When Zn5BeSe4Br4 (P222) is calculated with G0W0 with spin-orbit coupling, the computed electronic band gap is 3.28 eV.
When BaCu2O4 (Cmmm) is calculated with HSE06+D3, the computed electronic band gap is 2.70 eV.